First-principles data

SnP (space group I4mm) (r2SCAN structure) was studied in LAK, where its specific Sharvin conductance, (001) plane equals 0.201 ×10¹⁵ S/m², its specific Sharvin conductance, (100) plane equals 0.768 ×10¹⁵ S/m², its specific Sharvin conductance, (110) plane equals 0.670 ×10¹⁵ S/m², its specific Sharvin conductance, (101) plane equals 0.654 ×10¹⁵ S/m² and its specific Sharvin conductance, (111) plane equals 0.623 ×10¹⁵ S/m².
HfRhGe (space group Pnma) (r2SCAN structure, axes b < a < c) was studied in DFT-PBEsol, where its specific Sharvin conductance, (111) plane equals 0.457 ×10¹⁵ S/m².
Within hybrid DFT (HSE06), La4CoCd (space group F-43m) (r2SCAN structure) is found to have a specific Sharvin conductance, (001) plane of 0.174 ×10¹⁵ S/m², a specific Sharvin conductance, (110) plane of 0.168 ×10¹⁵ S/m² and a specific Sharvin conductance, (111) plane of 0.170 ×10¹⁵ S/m².
Within LAK, BaAg5 (space group P6/mmm) (r2SCAN structure) is found to have a specific Sharvin conductance, (0001) plane of 0.676 ×10¹⁵ S/m², a specific Sharvin conductance, (10-10) plane of 0.371 ×10¹⁵ S/m², a specific Sharvin conductance, (11-20) plane of 0.390 ×10¹⁵ S/m² and a specific Sharvin conductance, (10-11) plane of 0.580 ×10¹⁵ S/m².
orthorhombic NaIrO₃ (space group Cmcm, No. 63) (geometry optimized at the r²SCAN level, axis convention a < c < b) was studied in hybrid DFT (HSE06), where its specific Sharvin conductance, (111) plane equals 0.644 ×10¹⁵ S/m².
Within r²SCAN + spin-orbit coupling, orthorhombic OsB₂ (geometry optimized at the r²SCAN level, axis convention a < c < b) is found to have a specific Sharvin conductance, (111) plane of 0.448 ×10¹⁵ S/m².
Heusler Pd₂ScAl was studied in TASK (remark: not checked against measurements; the lattice has imaginary phonons at 295 K in one or more functionals), where its specific Sharvin conductance, (001) plane equals 0.682 ×10¹⁵ S/m², its specific Sharvin conductance, (110) plane equals 0.785 ×10¹⁵ S/m², its specific Sharvin conductance, (111) plane equals 0.853 ×10¹⁵ S/m² and its orientation-averaged ballistic conductance per unit area equals 0.780 ×10¹⁵ S/m².
Within r²SCAN + spin-orbit coupling, orthorhombic Sr₁₀Al₄Si₆O (space group Immm, No. 71) (r2SCAN-relaxed structure, a < b < c) is found to have a specific Sharvin conductance, (111) plane of 0.117 ×10¹⁵ S/m².
FeB-type HfSi (r2SCAN-relaxed structure, b < c < a) was studied in DFT-PBEsol, where its specific Sharvin conductance, (111) plane equals 0.248 ×10¹⁵ S/m².
Within LAK, tetragonal BaPdSi₃ (space group I4mm, No. 107) (DFT-r2SCAN optimised crystal structure) is found to have a specific Sharvin conductance, (001) plane of 0.339 ×10¹⁵ S/m², a specific Sharvin conductance, (100) plane of 0.536 ×10¹⁵ S/m², a specific Sharvin conductance, (110) plane of 0.544 ×10¹⁵ S/m², a specific Sharvin conductance, (101) plane of 0.517 ×10¹⁵ S/m² and a specific Sharvin conductance, (111) plane of 0.532 ×10¹⁵ S/m².
Within DFT-PBEsol, h-HfRuP (DFT-r2SCAN optimised crystal structure) is found to have a specific Sharvin conductance, (0001) plane of 0.739 ×10¹⁵ S/m², a specific Sharvin conductance, (10-10) plane of 0.281 ×10¹⁵ S/m², a specific Sharvin conductance, (11-20) plane of 0.281 ×10¹⁵ S/m² and a specific Sharvin conductance, (10-11) plane of 0.641 ×10¹⁵ S/m².
Li2ZnGe (space group P63/mmc) (r2SCAN structure) was studied in hybrid DFT (HSE06), where its specific Sharvin conductance, (0001) plane equals 0.0604 ×10¹⁵ S/m², its specific Sharvin conductance, (10-10) plane equals 0.161 ×10¹⁵ S/m², its specific Sharvin conductance, (11-20) plane equals 0.161 ×10¹⁵ S/m² and its specific Sharvin conductance, (10-11) plane equals 0.151 ×10¹⁵ S/m².